DFT results

BaZr2TeS3 [I4/mmm], (001) surface by r2SCAN+rVV10 -> work function 4.19 eV
LaNiSi [Cmce], (111) surface, no spin by r2SCAN+rVV10 -> work function 3.03 eV
BaTh4N5 [P4/nmm], (001) surface by r2SCAN+rVV10 -> work function 2.50 eV
(110) Heusler InLuPd2 surface [Fm-3m] by r²SCAN -> work function 3.91 eV
(100) LiLu2Os surface [Fm-3m] by r2SCAN+rVV10 -> work function 3.16 eV
(103) Cu2Si2Th surface [I4/mmm] by r2SCAN+rVV10 -> work function 3.85 eV
(103) Pt2Re surface [I4/mmm] by PBE -> work function 5.35 eV
(100) AcCa3Cu3Si3 surface [P2_1/m] by r²SCAN -> work function 2.31 eV